surface-bound Ta(CH₃)₂Cl on silicon-terminated TaSi₂(10-12); rev-vdW-DF2 (remark: the surface itself rearranges); internal Ta-Cl bond length of the adsorbate: 2.49 Å